DFT results

With HSE06 ΔSCF on r2SCAN+rVV10 geometries, we obtain for a C atom (in a molecule with no bond to the surface; bonded to H, C and N; 0.6 Å below the adsorbate-free surface's top heavy atom) of intact adsorbed imidazole on a-SiO2 (4.1 Si-CH3/nm²) (θ = 0.69 nm⁻²) (remark: not checked against measurements; one small patch, and a learned potential made the glass) a core-level C 1s binding-energy shift (relative to C bonded to H, C and N in gaseous imidazole, 1.37 and 1.37 Å from its heavy neighbours) of -1.31 eV.